Computed values

Task: estimate the r2SCAN+D4 result for rhombohedral Ga₂MgO₄ (space group R3m, rhombohedral) (remark: doubtful: it includes the strain energy of another functional's geometry).
Answer: total energy with respect to the Fd3̄m structure 14.97 meV per atom